1. ScBr2Cl (P1): r²SCAN (remark: doubtful: it includes the strain energy of another functional's geometry) E_form -2.21 eV per atom
2. ordered Ga0.2Al0.8N (I4/m): PET-OMAD-S (machine-learned potential) volume 8.5 Å³/atom
3. In2AlGa3As6 (P1), using the In2AlGa3P6 cell parameters: HSE06 calculated VBM–CBM gap 1.86 eV
4. Hf2MoIn (P4/mmm), at 6 GPa: HSE06 lowest optical phonon frequency at Γ (imaginary shown as negative) 93.61 cm^-1